First-principles data

Crystal, Space group, System, observed, Functional, Result
Ag2GeTe3(110) slab, "Cmc2_1, orthorhombic", 19.8 Å thin film, bulk Ag2GeTe3 (phase not stated): band gap = 0.25 eV (electrical), HISS, computed bandgap energy 1.3 eV
YAsS, "Pnma, orthorhombic", -, -, r²SCAN+D3(BJ), computed occupied-unoccupied gap 0.107 eV